Calculations on an In atom (bonded to 5 O; to 6 O without the defect; 3.59 Å from the defect) at an O vacancy holding one H (charge -1; as H on metal; the missing O was bonded to 4 In; nearest metals Ga at 1.6 Å, In at 2.2 Å, In at 2.3 Å, In at 2.6 Å and In at 3.7 Å) in amorphous In-Ga oxide (In:Ga = 3:1) with DFT-r2SCAN (remark: such values missed their lab check, which had only other elements; a learned potential made the glass; it may ionize in a larger cell; metals trap two of the electrons, and in HSE06 such forms are almost never as stable as charge +1) yield a nuclear quadrupole interaction constant C_Q(¹¹⁵In) of 334 MHz and an EFG asymmetry parameter η of 0.88.
Calculations on the reaction SiI* → I* + Si* on Si-terminated hexagonal MoSi2(10-11) with harmonic transition-state theory on r2SCAN+rVV10//rev-vdW-DF2 (remark: the same calculation in rev-vdW-DF2 missed its lab check on barriers; the barrier may be too low, as DFT didn't follow the whole path) yield a 200 °C forward rate constant, log10(k/s⁻¹) of 7.3, a 300 °C forward rate constant, log10(k/s⁻¹) of 8.2 and a 400 °C forward rate constant, log10(k/s⁻¹) of 8.8.
With r2SCAN-D4//PBE0-D3(BJ), we obtain for the gas-phase reaction PCl5 → PCl4 + Cl an enthalpy of bond dissociation at 298 K of 218.5 kJ/mol.
Calculations on the Re + Bi system (two neutral atoms in free space) (lowest state found, referenced to the free atoms) with scalar-relativistic ωB97M-V (remark: not checked against measurements) yield an interatomic potential at 0.45 Å of 8140.0 eV, an interatomic potential at 0.5 Å of 5646.3 eV, an interatomic potential at 0.6 Å of 2935.2 eV, an interatomic potential at 0.7 Å of 1644.6 eV, an interatomic potential at 0.8 Å of 963.5 eV and an interatomic potential at 0.9 Å of 585.7 eV.
Calculations on [MoO₂(C₂H₄NO₂)(OH)(H₂O)] in water (octahedral, singlet, ligand bound by 1 amine N and 1 carboxyl O; ligand, in any protonation state: glycinate) with B3LYP-D4/C-PCM with 12 explicit outer waters yield a Mo–O(ligand carboxyl) bond distance (mean) of 2.082 Å, a Mo–N(ligand amine) distance (mean) of 2.337 Å, a Mo–oxo bond length (avg.) of 1.712 Å, a Mo–O(H) bond length (avg.) of 1.872 Å, a ⟨r(Mo–OH2)⟩ of 2.309 Å and a total number of HBs donated to the outer solvating waters of 3.
With DD-r2SCAN, we obtain for the N_O-N_O complex in β-Ga₂O₃ (most stable configuration of each charge state) (remark: not checked against measurements) a lowest principal value of the force dipole tensor at defect charge q = +2, Fermi level at the top of the valence band (positive when it dilates the crystal) of -1.5 eV, an elastic dipole tensor, middle principal component, q = +2, E_F at VBM, positive if the defect expands the lattice of 10.9 eV and a largest elastic dipole eigenvalue at charge +2, Fermi energy at the valence-band maximum (positive if the lattice expands) of 15.6 eV.
Calculations on the reaction [C2H3O2]* + MoO2Br2 → Br* + [C2H3O2]MoO2Br* at a full inhibitor layer of acetic acid (bound by AcOH + OH* → C2H3O2* + H2O; 5.4 per nm²) on amorphous Al₂O₃ with 7.2×10¹⁴ OH/cm² (in-plane cell area 1.11 nm²) with optB88-vdW//r2SCAN+rVV10 (remark: not checked against measurements; a chelated product may be lower; includes a rearrangement of the surface; one patch of a glass that a learned potential made; other bonds change too; the reference layer relaxed to a lower form; the slab has a lower form) yield a ΔE_r for forming the adsorbed products from the non-interacting reactants of 0.24 eV.
Calculations on the etch step (*O)2SiCl2 + HF(g) → (*O)SiCl2F + *OH (HF breaking the Si-O back bond) on α-quartz SiO2(0001) with 9.7 geminal silanols per nm² (1.44 nm² cell) with transition-state theory on HSE06-D3(BJ)//r2SCAN+rVV10 with a ωB97M-V cluster correction (remark: r2SCAN+rVV10 missed its lab check on barriers) yield a log10 reaction rate (s⁻¹ per free site, from gas, 1 Torr, 25 °C) of -18.0, a log10 reaction rate (s⁻¹ per free site, from gas, 1 Torr, 250 °C) of -9.3, a log10 reaction rate (s⁻¹ per free site, from gas, 1 Torr, 600 °C) of -4.6, a common logarithm of the rate coefficient in s⁻¹ for crossing the barrier from the adsorbed state at 25 °C of -14.6, a common logarithm of the rate coefficient in s⁻¹ for crossing the barrier from the adsorbed state at 250 °C of -3.0 and a common logarithm of the rate coefficient in s⁻¹ for crossing the barrier from the adsorbed state at 600 °C of 3.1.